Calculated properties

Task: estimate the r²SCAN+rVV10 on rescaled r²SCAN geometries result for the S interstitial (S$_\text{i}$) in AlSc (Pm$\bar{3}$m) (in 1 bar H$_{2}$S + 1 bar H$_{2}$, provided no compound precipitates) (remark: not checked against measurements; beyond the dilute limit, so only a formal value).
Answer: log10 of the solubility in S atoms per host atom (100 °C) 3.2, log10 of the solubility in S atoms per host atom (400 °C) 0.6 and log10 of the solubility in S atoms per host atom (800 °C) -0.5

Task: estimate the PBEsol on rescaled r²SCAN geometries result for interstitial S in WSi2 (I4/mmm) (under 1 bar each of H2S and H2, if no compound forms) (remark: not checked against measurements).
Answer: log10 of the solubility in S atoms per host atom (100 °C) -93.4, log10 of the solubility in S atoms per host atom (400 °C) -53.1 and log10 of the solubility in S atoms per host atom (800 °C) -34.3

Task: estimate the PBEsol on rescaled r²SCAN geometries result for S trapped at a vacancy in Pt (Fm-3m) (vacancies in equilibrium, under 1 bar each of H2S and H2, if no compound forms) (remark: not checked against measurements; run without spin, though r2SCAN would give the crystal moments).
Answer: log10 of the solubility in S atoms per host atom (100 °C) -17.8, log10 of the solubility in S atoms per host atom (400 °C) -10.5 and log10 of the solubility in S atoms per host atom (800 °C) -7.0

Task: estimate the RPBE result for S trapped at a vacancy in Co (Fm-3m) (ferromagnetic, vacancies in equilibrium, under 1 bar each of H2S and H2, if no compound forms) (remark: not checked against measurements; it has a very soft mode at the vacancy, so its vibrations are rough).
Answer: log10 of the solubility in S atoms per host atom (100 °C) -16.4, log10 of the solubility in S atoms per host atom (400 °C) -9.2 and log10 of the solubility in S atoms per host atom (800 °C) -5.7